{"compound": "Ti2PdCu", "space_group": "P4/mmm, no. 123", "system": "lattice parameters set to Sc2PdCu values", "method": "DFT-HSE06", "calculated band gap [eV]": 0.00}
{"compound": "PdAgO2", "space_group": "Pmmm, no. 47", "system": "-1% isotropic strain within the (001) plane", "method": "DFT-HSE06", "calculated band gap [eV]": 0.00}